tetragonal dititanium nitride (Ti₂N) (P4₂/mnm), vacancy-assisted aluminum migration, on Ti's site, paired with a vacancy of Ti / HSE06 on r2SCAN geometries (remark: not checked against measurements; a hybrid on so coarse a k-mesh is unreliable in a metal; activation energies built on it missed their lab check) / migration barrier (in all three dimensions) 2.51 eV
Ca5Hg3 (I4/mcm), r2SCAN structure / r2SCAN + Boltzmann transport with a constant mean free path (remark: this method missed its lab check; the bands' parts of the mean Hall coefficient nearly cancel, so unequal scattering could change even its sign) / apparent carrier density from the size of the mean Hall coefficient at 295 K 2.80 ×10²² cm⁻³ / Hall mobility at 295 K per nm of mean free path 1.01 cm²/(V s)